crystal & space group & case & theory & remark & harmonic average of the effective mass of holes over crystal directions [m_e] \\
\hline
calcite calcium carbonate & R-3c, No. 167 & +1.6% (0001) biaxial strain & PBE & - & 2.518 \\
BaPbZr2O6 & Pmm2, No. 25 & - & PBEsol & doubtful & 1.682 \\
ZrHf2O6 & C222, No. 21 & - & mBJ & doubtful & 2.906 \\
Zr4HfO10 & Immm & at 6 GPa & r²SCAN & doubtful & 0.707 \\